Computed values

[AM05] Cs2HfBr5I (I4mm), +1% [110] uniaxial strain: calculated VBM–CBM gap = 2.68 eV